Within HSE06@PBE, SbI3Cl8 in P-1 is found to have a computed largest energy gap near the Fermi level of 1.828 eV and a computed HOMO-LUMO gap of 1.828 eV.

Within PBEsol, S substituting for P (S_P) in CuAu-ordered GaP0.5As0.5 in P-4m2, tetragonal (substituted fraction x = 1/8) is found to have a unit-cell parameter a of 3.940 angstrom, a unit-cell edge length c of 5.555 angstrom, a mean dopant–neighbour distance over the 4 closest atoms of 2.462 angstrom and a relative change in volume per atom of 1.002 %.

Within PBE+D3(BJ), FeVS2Te2 in Cm is found to have an average interlayer spacing of 5.997 angstrom.

A (110) film of CdTe (about 12 Å thick, with sulfur in place of the outermost tellurium) was studied in r2SCAN, where its CBM depth below vacuum equals 4.46 eV.

kyanite (Al2SiO5) in P-1 was studied in r2SCAN, where its computed largest energy gap near the Fermi level equals 6.639 eV and its computed HOMO-LUMO gap equals 6.639 eV. As measured, it has a band gap of 9.4 eV (kyanite, 300 K, normal-incidence specular reflectance).

Cs4NaLiCo2F12 in R3m was studied in PBE0, where its largest local magnetic moment (spin contribution) equals 3.304 Bohr magnetons.

Within PBE, Br4KSc (010) in Cmmm, orthorhombic (5.3 Å thick film) is found to have an E_surf of 0.04 J/m².

Within LDA, a neutral Zn vacancy in rock-salt ZnO in Fm-3m (32-atom cell) (remark: doubtful: the moment doesn't fit the electron count, so bands are partly filled on this k-mesh) is found to have a computed largest energy gap near the Fermi level of 0.800 eV and a computed HOMO-LUMO gap of 0.000 eV. Experiment gives undoped ZnO (hexagonal, P63mc) a band gap of 3.35 eV.

Within PBEsol, BaCdFP (100) in P4/nmm, tetragonal (13.1 Å thick film) (remark: doubtful: it includes the strain energy of another functional's geometry) is found to have an E_surf of 0.69 J/m².

AlO4V in P63mc, hexagonal was studied in LDA, where its computed largest energy gap near the Fermi level equals 3.192 eV and its computed HOMO-LUMO gap equals 3.192 eV.

A neutral N interstitial in GaAlN2 in P3m1 (48-atom cell, from the pure elements) was studied in MACE-MPA-0 (machine-learned potential), where its defect formation enthalpy ΔHf equals 3.71 eV.

CdO6V2 in C2/m, monoclinic was studied in PBEsol, where its ΔHf equals -2.16 eV per atom.